1. monoclinic gallium oxide, pair made of a Ga monovacancy and H in an interstitial position, gallium site having 4 oxygen neighbours, mean distance 1.84 Å, excess of spin-up over spin-down worth 1 μB at charge +1 and 2 μB at charge 0, charge +1 relaxed to a metastable form: HSE06 (remark: may be a broken-symmetry spin state; one charge is never the lowest (negative U); the spin is unsure; the host also self-traps holes; such barriers missed their lab check, and real ones can be far lower) classical hole trapping barrier from configuration-coordinate potential energy curves, defect charge 0 before capture 0.01 eV, Eb (Marcus), hole capture, q = 0 0.02 eV